With HSE06-D3//r2SCAN+rVV10, we obtain for Hf(NMe2)4 adsorbed on Ge(111), with one H on each top Ge atom (intact molecule, surface coverage 0.80 nm^-2) (remark: not checked against measurements) an adsorption energy (negative if bound) of -0.78 eV. Calculations on SiH2I2 adsorbed on fluorinated bixbyite In2O3(111), with 3.4 bridging F per nm² (coverage 0.56 per nm², intact) with RPBE-D3//r2SCAN+rVV10 (remark: not checked against measurements; partly dissociated, with a bond stretched by over 18%; at best metastable, as a reacted form is lower in r2SCAN+rVV10; a bond of the surface opens) yield an adsorption energy (negative if bound) of -1.36 eV. With rev-vdW-DF2, we obtain for Pt(CH2CHCH2)2* on Pt(111) (remark: this method missed its lab check) an adsorption energy (negative if bound) of -3.27 eV and a formation energy (against Pt(s), CH4(g) and H2(g)) of 4.33 eV. Calculations on CH3OH adsorbed on Ru(0001) precovered with 5.9 C2H5 per nm² (1.02 nm² cell) with r2SCAN+rVV10//rev-vdW-DF2 (remark: the same calculation in rev-vdW-DF2 missed its lab check on clean surfaces) yield an adsorption energy (negative if bound) of -0.39 eV. With r2SCAN+rVV10//rev-vdW-DF2, we obtain for H2O on F/Mo(321) at an F precoverage of 10.8 atoms/nm² (supercell area of 1.11 nm²) (remark: the same calculation in rev-vdW-DF2 missed its lab check on clean surfaces) an adsorption energy (negative if bound) of -0.59 eV. With RPBE//rev-vdW-DF2, we obtain for adsorbed CH3CH2CH3 on Al-terminated Ni2Al3(10-11) (remark: the same calculation in rev-vdW-DF2 missed its lab check) an adsorption energy (negative if bound) of 0.13 eV and a formation energy (against CH4(g) and H2(g)) of 1.73 eV. With r2SCAN+rVV10//rev-vdW-DF2, we obtain for AlCl3 adsorbed on Al-terminated θ-CuAl2(001) precovered with 1.1 iPr-amd per nm² (1.83 nm² cell, iPr-amd: N,N'-diisopropylacetamidinate) (remark: the same calculation in rev-vdW-DF2 missed its lab check on clean surfaces) an adsorption energy (negative if bound) of -2.09 eV. Calculations on AlN(10-10) with one NH2 on each top Al and one H on each top N, with adsorbed OH (intact molecule, surface coverage 1.08 nm^-2) with r2SCAN+rVV10 (remark: not checked against measurements) yield an adsorption energy (negative if bound) of -1.01 eV. With rev-vdW-DF2, we obtain for SiH3Br on the Si/Ti-terminated C54 TiSi2(131) surface (a < b < c setting) (remark: this method missed its lab check; some starts fell apart, so it may be short-lived) an adsorption energy (negative if bound) of -1.68 eV and a formation energy (against SiH4(g), HBr(g) and H2(g)) of -2.42 eV. With ωB97M-V//r2SCAN+rVV10, we obtain for C2H4 on bare h-La2O3(0001) (intact molecule, surface coverage 0.83 nm^-2) an adsorption energy (negative if bound) of -0.39 eV. With r2SCAN+rVV10, we obtain for N2H4 on a-HfO2 with 6.7 F per nm² (intact molecule, surface coverage 0.84 nm^-2) (remark: not checked against measurements; one small patch, and a learned potential made the glass; the surface is metastable, as it has a lower form; a bond of the surface opens) an adsorption energy (negative if bound) of -1.88 eV. Calculations on MeOH adsorbed on GaAs(100)-(2×2), ending in As-S pairs (intact molecule, surface coverage 0.78 nm^-2) with ωB97M-V//r2SCAN+rVV10 (remark: not checked against measurements) yield an adsorption energy (negative if bound) of -0.58 eV. Calculations on H2Se(ads) on bare monoclinic-phase ZrO2(-111) (intact molecule, surface coverage 0.75 nm^-2) with r2SCAN+rVV10 (remark: not checked against measurements; at best metastable, as a reacted form is lower in r2SCAN+rVV10) yield an adsorption energy (negative if bound) of -0.67 eV. Calculations on AlI adsorbed on Al/Cu-terminated η2-CuAl(001) (axes b < c < a) with optB88-vdW//rev-vdW-DF2 (remark: the same calculation in rev-vdW-DF2 missed its lab check) yield an adsorption energy (negative if bound) of -2.11 eV and a formation energy (against Al(s), HI(g) and H2(g)) of -1.79 eV. With rev-vdW-DF2, we obtain for Cl adatom on Ni/Si-terminated NiSi(111) with 5.2 CH3 per nm² preadsorbed (supercell area of 1.16 nm²) (remark: this method missed its lab check on clean surfaces) an adsorption energy (negative if bound) of -3.10 eV and a change in adsorption energy from the clean surface (positive if weaker) of 0.74 eV. Calculations on C5H5Co(CO)2 on clean Cu(100) (intact molecule, surface coverage 0.99 nm^-2) with r2SCAN+rVV10 (remark: this method missed its lab check; partly dissociated, with a bond stretched by over 18%) yield an adsorption energy (negative if bound) of -2.07 eV. With r2SCAN+rVV10//rev-vdW-DF2, we obtain for Sc(Me-amd)Cp2 adsorbed on Al/Sc-terminated Al3Sc(111) precovered with 2.0 Me-amd per nm² (2.03 nm² cell, Me-amd: N,N'-dimethylacetamidinate) (remark: the same calculation in rev-vdW-DF2 missed its lab check on clean surfaces) an adsorption energy (negative if bound) of -0.91 eV. Calculations on NbF5 on NbSi2(10-12) with Si termination and an Cl precoverage of 7.8 per nm² (supercell area of 1.53 nm²) with RPBE//rev-vdW-DF2 (remark: the same calculation in rev-vdW-DF2 missed its lab check on clean surfaces; the surface itself rearranges; the layer rearranges into a lower form than its reference; the layer has a lower arrangement that the search missed) yield an adsorption energy (negative if bound) of 0.26 eV. With RPBE//rev-vdW-DF2, we obtain for HCl adsorbed on Ru/Si-terminated CsCl-type RuSi(110) precovered with 6.2 P per nm² (supercell area of 0.97 nm²) (remark: the same calculation in rev-vdW-DF2 missed its lab check on clean surfaces) an adsorption energy (negative if bound) of 0.09 eV. Calculations on NH2 on hydroxylated α-Al2O3(0001) (5.1 terminal OH, 5.1 bridging OH per nm²) (intact molecule, surface coverage 0.73 nm^-2) with ωB97M-V//r2SCAN+rVV10 (remark: not checked against measurements; at best metastable, as a reacted form is lower in r2SCAN+rVV10; a bond of the surface opens) yield an adsorption energy (negative if bound) of -0.93 eV. With RPBE//rev-vdW-DF2, we obtain for CH3* on CO-precovered Ir(111), 7.8 CO nm⁻² (supercell area of 1.03 nm²) (remark: the same calculation in rev-vdW-DF2 missed its lab check on clean surfaces; the layer rearranges into a higher form than its reference, and a lower one may exist) an adsorption energy (negative if bound) of -0.91 eV and a change in adsorption energy from the clean surface (positive if weaker) of 0.78 eV. Calculations on CH4 adsorbed on bare Ag(111) (coverage 0.87 per nm², intact) with rev-vdW-DF2 (remark: the same calculation in r2SCAN+rVV10 missed its lab check) yield an adsorption energy (negative if bound) of -0.10 eV. Calculations on Si2H6/Rh(111) precovered with hfac at a density of 1.3 nm⁻² (1.57 nm² cell, hfac: hexafluoroacetylacetonate) with optB88-vdW//rev-vdW-DF2 (remark: the same calculation in rev-vdW-DF2 missed its lab check on clean surfaces; it may split as it lands) yield an adsorption energy (negative if bound) of -0.32 eV. Calculations on SiCl4 adsorbed on Si-terminated Mo3Si(110) precovered with 8.9 O per nm² (1.35 nm² cell) with optB88-vdW//rev-vdW-DF2 (remark: the same calculation in rev-vdW-DF2 missed its lab check on clean surfaces; the layer has a lower arrangement that the search missed) yield an adsorption energy (negative if bound) of -0.62 eV and a change in adsorption energy from the clean surface (positive if weaker) of -0.08 eV. With r2SCAN+rVV10, we obtain for HNMe2 adsorbed on bare anatase TiO2(001) (coverage 0.78 per nm², intact) (remark: the real surface's reconstruction is left out; the surface is metastable, as it has a lower form; a bond of the surface opens) an adsorption energy (negative if bound) of -2.07 eV. Calculations on SiH(NMe2)3 adsorbed on hydroxylated rutile SnO2(110), with 4.7 terminal OH and 4.7 bridging OH per nm² (coverage 0.78 per nm², intact) with r2SCAN+rVV10 (remark: not checked against measurements; depends on the slab's thickness; at best metastable, as a reacted form is lower in r2SCAN+rVV10) yield an adsorption energy (negative if bound) of -0.81 eV. Calculations on Al(C2H5)3 on Al3Ta(110) with Al termination and an Br precoverage of 5.7 per nm² (supercell area of 1.4 nm²) with RPBE//rev-vdW-DF2 (remark: the same calculation in rev-vdW-DF2 missed its lab check on clean surfaces; an adsorbed state may be short-lived) yield an adsorption energy (negative if bound) of 0.30 eV. With HSE06-D3//r2SCAN+rVV10, we obtain for OH adsorbed on bare Si(111), with adatoms and rest atoms (2×2) (coverage 0.65 per nm², intact) (remark: the same calculation in r2SCAN+rVV10 missed its lab check; the gap nearly closes, so it's sensitive to the cell and method) an adsorption energy (negative if bound) of -4.42 eV. With optB88-vdW//rev-vdW-DF2, we obtain for SiH2I2 adsorbed on silicon-terminated PtSi(011) (lattice axes b < a < c) with a precoverage of 10.1 F per nm² (supercell area of 1.58 nm²) (remark: the same calculation in rev-vdW-DF2 missed its lab check on clean surfaces; the surface itself rearranges; the layer rearranges into a lower form than its reference; an adsorbed state may be short-lived; it may split as it lands; the layer has a lower arrangement that the search missed; may include a further rebuilding of the surface) an adsorption energy (negative if bound) of -0.57 eV. With optB88-vdW//rev-vdW-DF2, we obtain for SiH2Cl2 adsorbed on Co/Si-terminated CoSi(100) precovered with 3.4 CO per nm² (1.17 nm² cell) (remark: the same calculation in rev-vdW-DF2 missed its lab check on clean surfaces) an adsorption energy (negative if bound) of -1.72 eV. With RPBE-D3//r2SCAN+rVV10, we obtain for ZrCl4 on clean, adsorbate-free zinc-blende ZnS(110) (intact molecule, surface coverage 0.82 nm^-2) (remark: the same calculation in r2SCAN+rVV10 missed its lab check) an adsorption energy (negative if bound) of -0.89 eV. With r2SCAN+rVV10, we obtain for MeOH adsorbed on amorphous Ta2O5 with 4.7 OH per nm² (intact molecule, surface coverage 0.79 nm^-2) (remark: not checked against measurements; one small patch, and a learned potential made the glass; the surface is metastable, as it has a lower form) an adsorption energy (negative if bound) of -1.04 eV.